First-principles data

Measurements on FeO4P (heterosite, Pnma) find a formation enthalpy of -299.6 kcal/mol, or -2.165 eV/atom.
Q: What does r2SCAN+U give for beta-FeO$_{4}$P?
A: The formation energy per atom is -2.16 eV atom⁻¹.

Task: estimate the DFT (r2SCAN) result for cubic AgAlSc$_{2}$ (Fm$\bar{3}$m, cubic).
Answer: bulk modulus K 85 GPa

Task: estimate the DFT (r2SCAN) result for monoclinic CoPdSb$_{4}$ (P2/m, monoclinic).
Answer: unscreened plasma energy of the conduction electrons 3.68 eV, smallest principal value of unscreened ħω_p 2.61 eV, lowest plasmon frequency 17.18 eV, solar absorptivity of the opaque material 43 %, daylight transmission at 10 nm thickness 15 % and width of the energy range where the principal components of Re ε differ in sign 0.00 eV

Q: What does DFT (r2SCAN) give for trigonal Ag$_{3}$O (P$\bar{3}$1m, trigonal)?
A: The modulus of rigidity (G) is 31.4 GPa, the tensile modulus is 86.2 GPa, the negative ratio of transverse to axial strain is 0.37, the crystal density is 9.25 g/cm^3, the K is 111 GPa and the universal anisotropy index A^U is 1.9.

Task: estimate the DFT (r2SCAN) result for rhombohedral B$_{2}$CLa (R$\bar{3}$m, rhombohedral).
Answer: calculated band gap 0.00 eV

Task: estimate the DFT (r2SCAN) result for hexagonal CuSb$_{2}$Sc$_{6}$ (P$\bar{6}$2m, hexagonal).
Answer: ρλ figure of merit along the worst transport axis 50.6 ×10⁻¹⁶ Ω m² and degree of transport spin polarisation 52 %

Q: What does r2SCAN+rVV10 give for Hg11Ga4P4Cl16 (C2/m)?
A: The Hg 5d orbital occupancy per atom is 9.9, the DOS-weighted average of E − E$_{VBM}$ over occupied Hg 5d states is -6.24 eV, the Ga 4s orbital occupancy per atom is 0.9, the DOS-weighted average of E − E$_{VBM}$ over occupied Ga 4s states is -9.09 eV, the Ga 4p orbital occupancy per atom is 1.6 and the P 3p orbital occupancy per atom is 4.2.

Task: estimate the DFT (r2SCAN) result for cubic NiPtPuU (F$\bar{4}$3m, cubic).
Answer: real relative permittivity (n² − k²) at 633 nm 4.1 and imaginary part of the dielectric constant at a wavelength of 633 nm 33